gaseous ZrCl2I⁻, triplet, anion of: dichloroiodozirconium by ωB97M-V//ωB97X-D3(BJ) (remark: the singlet is spin-contaminated, so the true gap may differ much; a ground state's spin is unsure) => electronic energy of the singlet state with respect to the triplet state 0.06 eV
(2×1) Si(100) with Cl on every dimer atom, one each, etch step Cl2(g) → Cl (near the surface, with no covalent bond to it) + Cl (on a further Si), with none of the surface's bonds parted (the first reaction of Cl2 near the Si-Ge back bond of (*Ge)SiCl3; once the site has reacted with 2 Cl2; Ge in place of three of the site's Si neighbours), surface area of 1.18 nm² per cell by r2SCAN+rVV10 (remark: this method missed its lab check on barriers; a higher saddle may lie on the way; another bond may react more easily; includes the strain of a crowded layer) => activation barrier relative to the adsorbed state 1.24 eV, ΔE_TS (relative to the separated reactants) 1.04 eV, effective activation energy E_a,eff (largest uphill climb from any state to a later one) 1.24 eV
reaction MoH2Cp2* → MoH2(cyclo[CCHCHCHCH])(Cp)* + H* on Mo(110) precovered with 1.1 (Cp) per nm², in-plane cell area 1.75 nm² by harmonic transition-state theory on optB88-vdW//rev-vdW-DF2 (remark: the same calculation in rev-vdW-DF2 missed its lab check on clean surfaces' barriers; may be too fast, as any rise to the separated fragments isn't counted) => log10 of the probability of reaction per impinging gas molecule at 300 °C, provided the layer does not block it 0.0
gaseous Bi(NH2)3, name: triamidobismuth by r2SCAN-D4//ωB97X-D3(BJ) (remark: not checked against measurements; the ion is at best metastable; a dipole-bound anion wouldn't show in this basis) => adiabatic electron affinity (EA_a) 0.09 eV
reaction Rh(C2H4)2(acac)(g) + 19/2 O3(g) → Rh(s) + 2 C2H4(g) + 3 CO2(g) + 2 CO(g) + 19/2 O2(g) + 7/2 H2O(g), acac: acetylacetonate by optB88-vdW//rev-vdW-DF2 (remark: this method missed its lab check, putting depositions too far uphill) => electronic reaction energy ΔE_r -29.94 eV, reaction free energy at 200 °C with each gas at 1 bar -36.83 eV, reaction free energy at 300 °C with each gas at 1 bar -38.24 eV, reaction free energy at 400 °C with each gas at 1 bar -39.62 eV
TS2 (Y–O bond cleavage, Y₂O₃ model cluster YCl₂(H₂O)-OY(OH)₂(H₂O), aqueous F⁻ etchant), 3 further explicit waters, etchant at 1 mol/L, a path on which the metal first binds the new group; at this point: Y-O breaks by ωB97M-V/SMD//B3LYP-D4 => Wiberg bond index of the Y–O bond to the leaving group 0.07, intrinsic atomic orbital (IAO) charge on the Y center 1.26 e, leaving-oxygen IAO charge -0.88 e
dissociative electron attachment to gas-phase MoCl₄Br yielding MoCl₄⁻ + Br by r2SCAN-D4//ωB97X-D3(BJ) (remark: not checked against measurements) => thermochemical threshold E_th(0 K) -1.00 eV
densified amorphous SiO2, one CO2 molecule, at one cell's lowest site, centred 2.48 Å from the nearest atom of the undisturbed glass, closest contact C to O 2.58 Å by r2SCAN on r2SCAN+rVV10 geometries (remark: not checked against measurements; the glass is a bond-switching model) => ΔE_sol (free gas → dissolved state, negative if exothermic) 0.28 eV